Calculated properties

face-centered cubic Rh, He at an interstitial site, in the lowest form on its migration path / RPBE (remark: the same calculation in PBEsol missed its lab check) / lowest eigenvalue of the elastic dipole tensor (positive for lattice expansion): 9.7 eV / intermediate eigenvalue of the elastic dipole tensor (positive for lattice expansion): 13.6 eV / maximum eigenvalue of the elastic dipole tensor P_ij (positive = expansive): 13.6 eV
anatase TiO2, Zr at an interstitial site, in the lowest form on its migration path / r2SCAN (remark: not checked against measurements) / min eig(P_ij), elastic dipole tensor, q = +4, E_F − E_VBM = 0 (positive for expansion): 27.0 eV / intermediate principal double-force moment of the defect (elastic dipole, positive = expansive), charge +4, Fermi level at the top of the valence band: 37.4 eV / largest principal value of the elastic dipole tensor in charge state +4 with the Fermi level at the VBM (positive for lattice expansion): 39.7 eV